Computed values

* a 5-atom Au cluster on bare Si(100), with buckled dimers (p(2×2)), lowest heaped or upright form: r²SCAN+rVV10 shortest intracluster Au–Au distance 2.73 angstrom, shortest distance to a surface Si atom 2.29 angstrom, qB(cluster) -2.25 e, net spin magnetisation of the cluster by Hirshfeld partitioning 0.0 μB, cluster–support adhesion energy, E_adh (gas-phase cluster fixed in the adsorbed geometry as reference, positive for binding) 10.23 eV
* CaMgPb (Pnma), r2SCAN structure, axes b < a < c: GGA-PBEsol (remark: its Fermi surface is small, so slight doping could change this greatly) mean Fermi velocity vF 3.01 ×10⁵ m/s
* polar orthorhombic (Pca21) HfO₂ with Al on 3.12% of the cation sites and Nb on 3.12% of the cation sites, σ = 0, Hf₃₀AlNbO₆₄ SQS (one configuration), homogeneous P reversal through P4_2/nmc: HSE06 on r²SCAN+rVV10 geometries (remark: not checked against measurements; the tetragonal structure is distorted) polarization switching barrier 55.8 meV per formula unit
* gas-phase dissociative ionization e⁻ + SiCl(NMe2) → Si(NMe2)⁺ + Cl + 2 e⁻: B2GP-PLYP-D3(BJ)//ωB97X-D3(BJ) (remark: not checked against measurements) 0 K thermochemical threshold energy 10.80 eV
* Ca/Zr co-substituted wurtzite AlN with cation-site fractions of 25% Ca and 25% Zr, fully relaxed, single Al₂₄Ca₁₂Zr₁₂N₄₈ SQS: r²SCAN open-circuit LA velocity along c, vL^D 7.19 km s⁻¹
* electron-impact fragmentation of FeCl₂(CO) gas into the anion FeCl₂⁻ and the cation CO⁺: ωB97M-V//ωB97X-D3(BJ) (remark: not checked against measurements) 0 K thermochemical threshold energy 12.56 eV
* Ca/Hf co-substituted wurtzite AlN with cation-site fractions of 8.33% Ca and 8.33% Hf, (0001) film, biaxial strain ε = -2%, one quasi-random cation arrangement in an Al₄₀Ca₄Hf₄N₄₈ cell: r²SCAN+rVV10 (remark: not checked against measurements) lattice constant a 3.139 angstrom, lattice constant c 5.122 angstrom
* lanthanum-doped wurtzite AlN (16.7% of cation sites), (0001) film, biaxial strain ε = -1%, one quasi-random cation arrangement in an Al₄₀La₈N₄₈ cell: r²SCAN (remark: the same calculation in r2SCAN+rVV10 missed its lab check) thickness-mode electromechanical coupling coefficient kt² 2.4 %
* Sc–O bond cleavage in Sc(OH)₂(H₂O)-OSc(OH)₂(H₂O) (a cluster model of Sc₂O₃) by F⁻ in aqueous solution, 3 extra explicit H2O, [etchant] = 1 M, incoming ligand coordinates to the metal first: ωB97M-V/C-PCM//B3LYP-D4 (remark: this method missed its lab check; includes the metal's uptake of water; the metal may hold too few waters; forms with a further bridge, which can be much lower, were left out) ΔG of the reactant complex vs. separated reactants (25 °C) -74.0 kJ mol⁻¹, ΔG‡(TS1) vs. separated reactants (Sc–F formation, 25 °C) -25.7 kJ mol⁻¹, intermediate free energy referenced to the free reactants (bond not yet broken, entering group other than water bonded to the metal, 25 °C) -117.4 kJ mol⁻¹, G(TS2) − G(separated reactants) for the Sc–O bond-breaking step at 25 °C -69.0 kJ mol⁻¹, Gibbs free energy of the product complex relative to the separated reactants at 25 °C -63.3 kJ mol⁻¹
* non-crystalline Ga₂O₃, O atom (neighbours Ga at 1.80 Å (which has 4 O), Ga at 1.87 Å (4 O), Ga at 1.93 Å (4 O); 2.11 Å from the defect) at an O vacancy holding one H (charge -1; as H on metal; the missing O was bonded to 3 Ga; nearest metals Ga at 1.6 Å, Ga at 1.9 Å, Ga at 2.4 Å, Ga at 3.2 Å and Ga at 3.5 Å): HSE06 on r²SCAN geometries (remark: such values missed their lab check; a learned potential made the glass; metals trap two of the electrons, and in HSE06 such forms are almost never as stable as charge +1) C_Q (e²qQ/h) of ¹⁷O 4.62 MHz, asymmetry parameter η of the electric field gradient tensor 0.26
* adsorbed gold cluster of 6 atoms on clean GaN(101̄0), not reacted with the substrate: HSE06+D3(BJ)//r²SCAN+rVV10 (remark: the same calculation in r2SCAN+rVV10 missed its lab check; a larger cell may hold a lower, longer shape) energy of the heaped or upright form less the flat-lying form -0.04 eV
* gaseous GaCl2(NEtMe)⁻, doublet, anion of: dichloro(ethylmethylamido)gallium: ωB97X-D3(BJ) zero-point energy 3.045 eV